DFT results

Sc2Al3BN6 (space group P3m1) | GGA-PBEsol | hole effective mass (harmonic mean over directions) 1.334 m₀